Computed values

Calculations on randomly placed Mo atoms on Ni sites in NiAl (Pm-3m) (11.8 per 100 lattice sites, or 24% of the Ni sites) with r2SCAN on PBEsol geometries yield an approximate Ni share of the projected DOS at the Fermi level of 59 %, an approximate Al share of the projected DOS at the Fermi level of 6 % and an approximate Mo share of the projected DOS at the Fermi level of 35 %. With GGA-PBEsol, we obtain for the amorphous phase of Co50W50 (melt-quenched, begun with parallel moments) (remark: a learned potential made the glass) an approximate Co share of the PDOS at EF of 63 % and an approximate W share of the PDOS at EF of 37 %. With r2SCAN on PBEsol geometries, we obtain for randomly placed S atoms on Si sites in NiSi (Pnma) (3.1 per 100 lattice sites, or 6% of the Si sites) an approximate Ni share of the projected DOS at the Fermi level of 80 %, an approximate Si share of the projected DOS at the Fermi level of 17 % and an approximate S share of the projected DOS at the Fermi level of 3 %. Calculations on the amorphous phase of W45Si30N25 (melt-quenched) with r2SCAN on PBEsol geometries (remark: its elements have begun to separate, so it may depend on the cell's size; a learned potential made the glass) yield an approximate W share of the PDOS at EF of 88 %, an approximate Si share of the PDOS at EF of 6 % and an approximate N share of the PDOS at EF of 6 %. Calculations on amorphous Ru65Ta35 (melt-quenched) with r2SCAN on PBEsol geometries (remark: a learned potential made the glass) yield an approximate Ru share of the PDOS at EF of 75 % and an approximate Ta share of the PDOS at EF of 25 %.